DFT results

## GaN (gallium mononitride), Mn_Ga center, defect charge 0, total spin 2, approximate point group C3v
PBEsol on HSE06 geometries results
combined contribution of all gallium atoms to the net spin magnetisation: 0.16 electrons
combined contribution of all manganese atoms to the net spin magnetisation: 3.54 electrons
combined contribution of all nitrogen atoms to the net spin magnetisation: 0.31 electrons

## beta-gallium sesquioxide [C2/m, no. 12], Si_Ga–V_Ga, net charge -1, spin state S = 1/2, lattice sites: Ga (4 × O, d_avg = 1.84 Å) and Ga (4 × O, d_avg = 1.84 Å), symmetry ~Cs
r2SCAN on HSE06 geometries results
remark: this charge is never the stable one
combined contribution of all gallium atoms to the net spin magnetisation: -0.02 electrons
combined contribution of all oxygen atoms to the net spin magnetisation: 1.02 electrons
combined contribution of all silicon atoms to the net spin magnetisation: 0.00 electrons

## monoclinic InGaZnO4 (indium gallium zinc oxide) [P2/m, no. 10], S_O center, row-ordered Ga/Zn, q = +1, S = 1/2, O site coordinated by 2 Ga and 2 Zn (mean distance 2.03 Å), approximately Cs symmetry
PBEsol on HSE06 geometries results
remark: this charge is never the stable one
combined contribution of all gallium atoms to the net spin magnetisation: 0.00 electrons
combined contribution of all indium atoms to the net spin magnetisation: 0.00 electrons
combined contribution of all oxygen atoms to the net spin magnetisation: 0.49 electrons
combined contribution of all sulfur atoms to the net spin magnetisation: 0.42 electrons
combined contribution of all zinc atoms to the net spin magnetisation: 0.09 electrons